DFT results

Compound	Space group	Theory	Result
CdBeS2	I-42d, No. 122	r2SCAN meta-GGA	average Cd vibrational frequency ω_av 103 cm⁻¹; average Be vibrational frequency ω_av 468 cm⁻¹; average S vibrational frequency ω_av 270 cm⁻¹
zinc-blende beryllium selenide	F-43m, No. 216	r2SCAN meta-GGA	position of the strongest infrared absorption band 496 cm⁻¹; highest infrared intensity among the vibrational modes 957 km/mol; total integrated IR intensity 957 km/mol; highest polar LO phonon frequency 574 cm⁻¹